DFT results

An O atom (bonded to 3 Ga at 1.86 to 1.87 Å) in amorphous oxide with a metal composition of In:Ga:Zn = 1:4:1 (undefected host, quenched structure no. 5) was studied in HSE06 on r2SCAN geometries (remark: such values missed their lab check; a learned potential made the glass), where its nuclear quadrupole coupling constant C_Q of ¹⁷O equals 6.24 MHz. Within HSE06 on r2SCAN geometries, an O atom (bonded to 3 In and 1 Ga; 3.62 Å from the defect) at an O vacancy (charge 0; the missing O was bonded to 2 In and 2 Ga; nearest metals Ga at 1.3 Å, In at 1.9 Å, In at 2.2 Å, Ga at 2.6 Å and Ga at 3.6 Å) in amorphous In-Ga oxide (In:Ga = 1:1) (remark: such values missed their lab check; a learned potential made the glass) is found to have a nuclear quadrupole coupling constant C_Q of ¹⁷O of -4.11 MHz. An O atom (bonded to 4 In at 2.10 to 2.29 Å) in amorphous oxide of In and Ga in the atomic ratio 1:2 (undefected host, quenched structure no. 5) was studied in HSE06 on r2SCAN geometries (remark: such values missed their lab check; a learned potential made the glass), where its nuclear quadrupole coupling constant C_Q of ¹⁷O equals -3.21 MHz. Within HSE06 on r2SCAN geometries, an O atom (bonded to 1 Ga and 2 Zn; 2.96 Å from the defect) at interstitial H (charge -1; as H on metal; nearest metals Zn at 1.6 Å, Zn at 1.7 Å, Zn at 2.3 Å, Zn at 2.5 Å and Ga at 2.9 Å) in amorphous oxide of Ga and Zn in the atomic ratio 1:2 (remark: such values missed their lab check; a learned potential made the glass; usually not the lowest form at this charge) is found to have a nuclear quadrupole coupling constant C_Q of ¹⁷O of 3.74 MHz. An O atom (bonded to 2 In and 2 Ga; 3.50 Å from the defect) at an O vacancy (charge +2; the missing O was bonded to 2 In and 2 Ga; nearest metals In at 1.8 Å, Ga at 2.1 Å, In at 2.2 Å, Ga at 2.6 Å and Ga at 3.4 Å) in amorphous oxide of In and Ga in the atomic ratio 2:1 was studied in r²SCAN (remark: such values missed their lab check; a learned potential made the glass; includes a lasting rearrangement of the glass), where its nuclear quadrupole coupling constant C_Q of ¹⁷O equals -3.07 MHz and its electric-field-gradient (EFG) asymmetry η equals 0.38. An O atom (bonded to 1 In and 3 Zn at 1.93 to 2.13 Å) in amorphous oxide of In and Zn in the atomic ratio 1:5 (undefected host, quenched structure no. 5) was studied in HSE06 on r2SCAN geometries (remark: such values missed their lab check; a learned potential made the glass), where its nuclear quadrupole coupling constant C_Q of ¹⁷O equals -0.83 MHz. An O atom (bonded to 2 Ga and 1 Zn; 3.21 Å from the defect) (the lower in coupling of 2 such) at an O vacancy holding one H (charge -1; as H on metal; the missing O was bonded to 3 Ga; nearest metals Ga at 1.6 Å, Ga at 1.7 Å, Ga at 2.1 Å, Ga at 3.2 Å and Ga at 3.6 Å) in amorphous oxide of Ga and Zn in the atomic ratio 5:1 was studied in r²SCAN (remark: such values missed their lab check; a learned potential made the glass; metals trap two of the electrons), where its nuclear quadrupole coupling constant C_Q of ¹⁷O equals 5.31 MHz and its electric-field-gradient (EFG) asymmetry η equals 0.54. An O atom (neighbours Ga at 1.93 Å (which has 5 O), Zn at 1.98 Å (4 O), In at 2.14 Å (6 O); 3.54 Å from the defect) at an O vacancy with one H 2.0 Å away (charge -1; as H on metal; the missing O was bonded to 1 In and 2 Ga; the metals nearest to the vacant site are In at 1.5 Å, Ga at 2.0 Å, Ga at 2.6 Å, Zn at 3.3 Å and Ga at 3.4 Å) in amorphous oxide with a metal composition of In:Ga:Zn = 2:3:1 was studied in LAK on r2SCAN geometries (remark: such values missed their lab check; a learned potential made the glass; it may ionize in a larger cell; metals trap two of the electrons, and in HSE06 such forms are almost never as stable as charge +1), where its nuclear quadrupole coupling constant C_Q of ¹⁷O equals -3.15 MHz and its electric-field-gradient (EFG) asymmetry η equals 0.40. An O atom (bonded to 1 In and 2 Ga; 2.62 Å from the defect) at an O vacancy with one H 3.7 Å away (charge -1; as H on metal; the missing O was bonded to 4 In; the metals nearest to the vacant site are Ga at 1.7 Å, In at 1.7 Å, In at 1.8 Å, In at 3.2 Å and Zn at 3.6 Å) in amorphous In-Ga-Zn oxide (In:Ga:Zn = 4:1:1) was studied in LAK on r2SCAN geometries (remark: such values missed their lab check; a learned potential made the glass; it may ionize in a larger cell; metals trap two of the electrons, and in HSE06 such forms are almost never as stable as charge +1), where its nuclear quadrupole coupling constant C_Q of ¹⁷O equals 4.97 MHz. An O atom (bonded to 1 In and 3 Zn; 2.56 Å from the defect) at an O vacancy holding one H (charge -1; as H on metal; the missing O was bonded to 1 In and 3 Zn; nearest metals Zn at 1.5 Å, Zn at 1.9 Å, In at 2.2 Å, Zn at 2.7 Å and Zn at 2.9 Å) in amorphous oxide of In and Zn in the atomic ratio 1:3 was studied in HSE06 on r2SCAN geometries (remark: such values missed their lab check; a learned potential made the glass; it may ionize in a larger cell; metals trap two of the electrons, and in HSE06 such forms are almost never as stable as charge +1), where its nuclear quadrupole coupling constant C_Q of ¹⁷O equals 2.11 MHz. Within LAK on r2SCAN geometries, an O atom (bonded to 3 In and 1 Zn; 3.52 Å from the defect) at an O vacancy (charge +2; the missing O was bonded to 4 In; nearest metals In at 2.3 Å, In at 2.4 Å, In at 2.5 Å, In at 2.8 Å and Zn at 3.4 Å) in amorphous oxide of In and Zn in the atomic ratio 2:1 (remark: such values missed their lab check; a learned potential made the glass; the sign means little, as η is near 1) is found to have a nuclear quadrupole coupling constant C_Q of ¹⁷O of -1.64 MHz. An O atom (bonded to 1 In and 2 Zn at 1.88 to 2.14 Å) in amorphous oxide with a metal composition of In:Ga:Zn = 2:1:3 (undefected host, quenched structure no. 3) was studied in r²SCAN (remark: such values missed their lab check; a learned potential made the glass), where its nuclear quadrupole coupling constant C_Q of ¹⁷O equals 4.46 MHz and its electric-field-gradient (EFG) asymmetry η equals 0.43. Within HSE06 on r2SCAN geometries, an O atom (of a hydroxyl; neighbours Ga at 1.93 Å (which has 5 O), Ga at 2.09 Å (4 O); H at 0.973 Å; 0.97 Å from the defect) at interstitial H (charge -1; as a hydroxyl; nearest metals Ga at 2.4 Å, Ga at 2.5 Å, Ga at 2.6 Å, Ga at 2.8 Å and Zn at 3.0 Å) in amorphous oxide of Ga and Zn in the atomic ratio 2:1 (remark: such values missed their lab check; a learned potential made the glass; metals trap two of the electrons; includes a lasting rearrangement of the glass) is found to have a nuclear quadrupole coupling constant C_Q of ¹⁷O of -5.72 MHz and an electric-field-gradient (EFG) asymmetry η of 0.46. An O atom (bonded to 3 Ga; 2.50 Å from the defect) at interstitial H (charge -1; as H on metal; nearest metals Ga at 1.5 Å, Ga at 2.3 Å, Ga at 2.9 Å, Ga at 3.3 Å and In at 3.4 Å) in amorphous oxide of In and Ga in the atomic ratio 1:5 was studied in r²SCAN (remark: such values missed their lab check; a learned potential made the glass; usually not the lowest form at this charge), where its nuclear quadrupole coupling constant C_Q of ¹⁷O equals 5.87 MHz and its electric-field-gradient (EFG) asymmetry η equals 0.74. An O atom (bonded to 3 In and 1 Zn; 3.08 Å from the defect) at an O vacancy with one H 4.0 Å away (charge +1; as H on metal; the missing O was bonded to 1 In and 2 Zn; the metals nearest to the vacant site are Zn at 1.8 Å, In at 2.2 Å, Zn at 2.3 Å, In at 2.8 Å and Ga at 3.1 Å) in amorphous InGaZnO4 (cooled at 270 K/ps) was studied in HSE06 on r2SCAN geometries (remark: such values missed their lab check; a learned potential made the glass; includes a lasting rearrangement of the glass; the sign means little, as η is near 1), where its nuclear quadrupole coupling constant C_Q of ¹⁷O equals -2.08 MHz. An O atom (bonded to 1 In and 3 Zn; 3.85 Å from the defect) at an O vacancy holding one H (charge -1; as H on metal; the missing O was bonded to 2 In and 2 Zn; nearest metals In at 1.9 Å, Zn at 2.1 Å, Zn at 2.1 Å, In at 2.2 Å and Zn at 3.5 Å) in amorphous oxide of In and Zn in the atomic ratio 1:2 was studied in HSE06 on r2SCAN geometries (remark: such values missed their lab check; a learned potential made the glass; it may ionize in a larger cell; metals trap two of the electrons, and in HSE06 such forms are almost never as stable as charge +1), where its nuclear quadrupole coupling constant C_Q of ¹⁷O equals -0.94 MHz.